GGA-PBEsol run on arsenopyrite-type RuSbS, +1.5% uniaxial strain parallel to [010] finished: longest distance from Ru to its first shell of neighbours = 2.774 Å, mean transverse strain = -0.320 %
r²SCAN run on marcasite-type RuSb₂, (001)-plane biaxial strain: +2% finished: longest distance from Ru to its first shell of neighbours = 2.695 Å, strain normal to the (001) plane = -0.966 %